Within transition-state theory on r2SCAN+rVV10 (no better than guessing on published processes), the initial uptake of tricarbonyl(cycloheptatriene)molybdenum after the inhibitor (dimethylamino)trimethylsilane (100 Pa; a full layer wherever it stays) on bare W(110) versus amorphous Si3N4 with 4.3 NH2 and 4.3 NH per nm² (precursor at 10 Pa) (remark: this method missed its lab check on sticking probabilities; first steps on ideal surfaces, not a film's selectivity; one patch of a glass that a learned potential made; the slab has a lower form; this approach missed its lab check on selectivity; uptake on W(110) is rough) is found to have a log10 of the ratio of the uptake rate on W(110) to that on Si3N4 at 150 °C of -1.4, a log10 of the ratio of the uptake rate on W(110) to that on Si3N4 at 250 °C of -1.7 and a log10 of the ratio of the uptake rate on W(110) to that on Si3N4 at 350 °C of -1.9.